Pca2₁ HfO2 with Ba on 3.12% and W on 3.12% of the cation sites, fully relaxed, single Hf30BaWO64 SQS by PBEsol (remark: not checked against measurements) => Hill-averaged bulk modulus 197 GPa, shear modulus G (VRH) 102 GPa
polar o-Hf0.75Zr0.25O2 with 3.12% of the cations replaced by Ca and 1.56% of the O sites left vacant as compensation, fully relaxed, single Hf23Zr8CaO63 SQS by r²SCAN+rVV10 (remark: not checked against measurements) => Hill-averaged bulk modulus 219 GPa, shear modulus G (VRH) 110 GPa